Si₃₆O₇₅H₆ model of amorphous SiO₂ with a 1:6 OH-to-Si ratio, one CO molecule, passing through a ring of 6 Si and 6 O at one periodic cell's bottleneck, centred 1.93 Å from the nearest atom of the undisturbed structure, closest contact 2.47 Å between C of the gas and O of the glass by r²SCAN+rVV10 (remark: not checked against measurements; the glass is a bond-switching model) → barrier to permeation (highest point of the easiest path through the glass, relative to the free gas) 1.31 eV, barrier to diffusion (highest point of the easiest path through the glass, relative to the lowest site) 1.65 eV, zero-point correction to the barrier to permeation 0.07 eV
an O vacancy in amorphous Ga-Zn oxide (Ga:Zn = 5:1), mean over sites by DD-PBE0 (remark: a learned potential made the glass; not checked against measurements) → lowest single-hop barrier (charge +2, the vacancy moves) 0.76 eV
*BH₂Cl → *BH₂ + *Cl over Rh(211) by harmonic transition-state theory on RPBE//rev-vdW-DF2 → log10 of the forward rate constant in s⁻¹ (200 °C) 10.1, log10 of the forward rate constant in s⁻¹ (300 °C) 10.6, log10 of the forward rate constant in s⁻¹ (400 °C) 11.0, log10 of the backward rate constant in s⁻¹ (300 °C, per site at unit coverages) 2.9, log10 of the reaction probability per collision from the gas (300 °C) 0.0
V_O in a-In-Zn-O (In:Zn = 1:5), S5 (150-atom structural model) by HSE06 (relaxed in HSE06) (remark: a learned potential made the glass; not checked against measurements; the RPA puts such levels lower in energy) → transition level below conduction band (+2/0, between each charge's most stable site) -0.05 eV
aluminium nitride (space group P6₃mc, #186), wurtzite phase, (101̄0) biaxial tension, equal in-plane strains, zero stress normal to the plane by HSE06 on r²SCAN geometries (remark: not checked against measurements) → ideal biaxial strength (estimated at r2SCAN's peak strain) 40.7 GPa
wurtzite GaN with Gd on 16.7% of the cation sites, (0001) film at +2% biaxial strain, one quasi-random Ga40Gd8N48 cell by LDA (remark: the same calculation in r2SCAN+rVV10 missed its lab check) → optical permittivity perpendicular to c 6.41, optical permittivity along c 6.41
CoBr⁻ formation by electron attachment to gas-phase CoClBr with loss of a neutral chlorine atom by PBE0-D3(BJ)//ωB97X-D3(BJ) (remark: not checked against measurements; a ground state's spin is unsure) → thermochemical threshold energy at 0 K 2.71 eV
amorphous SiO2 with 4.1 OH per nm², reaction O-H* + Hf(NMe2)4 → O-Hf(NMe2)3* + HNMe2 (Hf(NMe2)4 = tetrakis(dimethylamido)hafnium) at a full inhibitor layer of bis(dimethylamino)dimethylsilane (bound by SiMe2(NMe2)2 + H* → SiC4H12N* + C2H7N; 2.1 per nm²), 1.45 nm² cell by rev-vdW-DF2//r²SCAN+rVV10 (remark: not checked against measurements; one patch of a glass that a learned potential made; the slab has a lower form) → transition-state energy (relative to the separated reactants) -0.01 eV, activation barrier (from the adsorbed state) 0.63 eV, reaction energy (from the separated reactants to the adsorbed products) -0.86 eV, reaction energy (from the separated reactants to the separated products) -0.56 eV
bixbyite diindium trioxide (space group Ia3̄, #206), fluorine interstitial next to a hydrogen interstitial, charge +1, spin 1/2, about C1 symmetry, nucleus: In with 5 O at 2.10 to 2.21 Å and 1 F at 2.14 Å, 4.38 Å from the atom with the most spin by HSE06 (remark: the defect's images may have set the spin's place) → quadrupole coupling eQVzz/h of ¹¹⁵In 237 MHz, field-gradient asymmetry η 0.54, net spin on the atom (in its Voronoi cell) 0.001 electrons, net s spin on the atom (in its PAW sphere) -0.005 electrons, net p spin on the atom (in its PAW sphere) -0.001 electrons, net d spin on the atom (in its PAW sphere) 0.007 electrons
amorphous Ga₂O₃, O atom (bonded to 3 Ga; 2.70 Å from the defect) at an O vacancy holding one H (charge -1; as H on metal; the missing O was bonded to 3 Ga; nearest metals Ga at 1.3 Å, Ga at 1.6 Å, Ga at 2.6 Å, Ga at 3.5 Å and Ga at 3.5 Å) by LAK on r²SCAN geometries (remark: such values missed their lab check; a learned potential made the glass; metals trap two of the electrons, and in HSE06 such forms are almost never as stable as charge +1) → quadrupole coupling C_Q of ¹⁷O 4.74 MHz
BN(C(CH₃)(NCH₃))(CH₃) surface species on ruthenium (101̄5) by r²SCAN+rVV10//rev-vdW-DF2 (remark: the same calculation in rev-vdW-DF2 missed its lab check) → formation energy (against BH3(g), NH3(g), CH4(g) and H2(g)) 0.30 eV
reaction of SiF₄ with CH₃OH to form SiF₃OCH₃ and HF in the gas phase by transition-state theory with Eckart tunneling on ωB97M-V//ωB97X-D3(BJ) (remark: this method missed its lab check on rates) → log10 of the rate constant in cm³ molecule⁻¹ s⁻¹ (100 °C, high-pressure limit) -24.2, log10 of the rate constant in cm³ molecule⁻¹ s⁻¹ (200 °C, high-pressure limit) -22.0, log10 of the rate constant in cm³ molecule⁻¹ s⁻¹ (300 °C, high-pressure limit) -20.5, log10 of the rate constant in cm³ molecule⁻¹ s⁻¹ (400 °C, high-pressure limit) -19.4
Al₂O₃ (bulk) (space group R-3c), etch reaction 1/2 Al2O3(s) + 3 Hacnac(g) → Al(acnac)3(g) + 1.5 H2O(g) (acnac = 4-iminopent-2-en-2-olate) by r²SCAN+rVV10 → overall reaction energy per atom removed 0.48 eV
gas-phase reaction Rh(EtCp)(CO)2 → Rh(EtCp)(CO) + CO by a collision-limit estimate on PBE0-D3(BJ) with Lindemann falloff (remark: not checked against measurements; a ground state's spin is unsure) → log10 of an upper bound on the rate constant in s⁻¹ (300 °C, in 100 Pa of N2) -3.3
molybdenum (space group Im3̄m, #229), atomic carbon adsorbed on the (110) surface, unreconstructed vicinal (5 4 1̄) surface, steps along [11̄1], terrace width 11.5 Å, one C per 8.1 Å of step length, C at a step site, bound to 2 step-edge and 2 terrace Mo atoms by r²SCAN+rVV10 on rescaled PBEsol geometries (remark: not checked against measurements) → energy relative to its best terrace site 0.07 eV
otherwise H-covered Ge(110), band of the Ge-H stretch of GeH bonded to three Ge (2 modes per cell) at the reacting site after the step SiH4(g) → SiH3* + H* (at two bonded surface atoms (bare Ge and bare Ge)), 1.4 nm² cell by r²SCAN+rVV10 (remark: the product may have lower forms) → mean length of the stretching bonds 1.545 Å, Cartesian force constant between the bond's two atoms (along the bond) 14.7 eV/Å²
monoclinic hafnium(IV) oxide (space group P2₁/c, #14), silver interstitial, lowest-energy configuration for each charge state by DD-r²SCAN (remark: not checked against measurements) → transition level above valence band (+3/+2) 1.42 eV, pressure coefficient of the transition level's height above the valence band (+3/+2) -1 meV/GPa, pressure coefficient of the transition level's depth below the conduction band (+3/+2) 9 meV/GPa
gaseous GaMe2(OPh), name: dimethyl(phenoxo)gallium by binary-encounter-Bethe (BEB) theory on Hartree-Fock orbitals with an ωB97M-V threshold (remark: not checked against measurements) → electron-impact ionization rate coefficient (Maxwellian electrons, kT = 2 eV) 8.2e-16 m³/s, electron-impact ionization rate coefficient (Maxwellian electrons, kT = 3 eV) 5.4e-15 m³/s, electron-impact ionization rate coefficient (Maxwellian electrons, kT = 5 eV) 3.1e-14 m³/s, electron-impact ionization rate coefficient (Maxwellian electrons, kT = 10 eV) 1.5e-13 m³/s
gaseous Br2⁻, doublet, anion of: bromine by ωB97X-D3(BJ) → zero-point energy 0.010 eV, harmonic wavenumber 164 cm-1
low-density a-InGaZnO₄ (ρ = 5.53 g/cm³), O atom (bonded to 1 In and 3 Zn; 2.73 Å from the defect) at an O vacancy holding one H (charge +1; as H on metal; the missing O was bonded to 1 In, 1 Ga and 1 Zn; nearest metals Zn at 1.9 Å, In at 2.1 Å, Ga at 2.7 Å, Zn at 3.4 Å and Zn at 3.4 Å) by LAK on r²SCAN geometries (remark: such values missed their lab check; a learned potential made the glass; includes a lasting rearrangement of the glass) → quadrupole coupling C_Q of ¹⁷O -1.66 MHz
V_O near the SiO₂/GaN interface on the polar faces of GaN, SiO₂/GaN interface #2 (N-polar, (0001̄)), 2.7 Å on the amorphous SiO₂ side, bonded to 2 Si, EF at the valence-band top of GaN, O₂ molecules as reference by HSE06 (remark: one site in one model; not checked against measurements) → formation energy (charge +1) 3.17 eV, formation energy (charge 0) 5.67 eV
hydroxylated monoclinic ZrO2(-111), with 4.5 bridging OH per nm², reaction Ru(tmm)(CO)3 → Ru(tmm)(CO)2* + CO (Ru(tmm)(CO)3 = tricarbonyl(trimethylenemethane)ruthenium) at a full inhibitor layer of acetylacetone (enol) (bound by Hacac + OH* → C5H7O2* + H2O; 3.0 per nm²), less one molecule per cell,, 1.33 nm² cell, gas at 10 Pa by transition-state theory on optB88-vdW//r²SCAN+rVV10 (remark: not checked against measurements; a spectator ligand has slipped on or left its metal; the reference layer relaxed to a lower form; with estimated vibrations) → Arrhenius activation energy of the reaction from the adsorbed state (250 °C) 1.85 eV, log10 of the rate constant of the reaction from the adsorbed state in s⁻¹ (250 °C) -4.9, log10 of the reverse rate constant in s⁻¹ (250 °C) 10.2, log10 of the reaction probability per collision (250 °C) -16.3
clean C54-TiSi₂(001), tricarbonyl(cycloheptatriene)molybdenum adsorbed, 1.57 nm² supercell by r²SCAN+rVV10 (remark: not checked against measurements; a lower, reacted state exists; includes a rearrangement of the surface; the adsorbed molecule has a nearly broken bond; the slab has a lower form) → molecular adsorption energy (negative if bound) -3.21 eV
amorphous InGaZnO_x (In/Ga/Zn molar ratio 4/1/1), O atom (bonded to 4 In; 3.10 Å from the defect) at interstitial H (charge -1; as H on metal; nearest metals In at 1.8 Å, In at 1.9 Å, Zn at 3.1 Å, In at 3.3 Å and Ga at 3.3 Å) by LAK on r²SCAN geometries (remark: such values missed their lab check; a learned potential made the glass; usually not the lowest form at this charge) → quadrupole coupling C_Q of ¹⁷O 2.38 MHz